DFT results

Crystal, Symmetry, Case, Theory, Remark, Result
LaAu5, P6/mmm, "scandium at the lanthanum position (ScLa), 1 of 6 replaced", r2SCAN+SOC, doubtful: it includes the strain energy of another functional's geometry, substitution energy 1.37 eV
Zr3C, R-3m, "(11-20)-oriented surface, 9.7 Å slab", r²SCAN, -, E_vac − EF 3.08 eV